Simulation summary

compound & space group & functional & band gap narrowing due to parallel spin alignment (HSE06) [eV] & HSE06 electronic gap with all magnetic moments aligned parallel [eV] \\
\hline
CrOF & Pca21 & HSE & 0.85 & 3.24 \\
KMnF5 & P4/m & HSE & 0.93 & 2.94 \\
bonshtedtite (sodium iron carbonophosphate) & - & HSE & 0.11 & 3.93 \\
NiGeF6 & R-3 & HSE & 0.32 & 6.06 \\
LiNiF3 & R3c & HSE & 0.39 & 5.97 \\
CaYCrO4 & Pc & HSE & 0.58 & 4.02 \\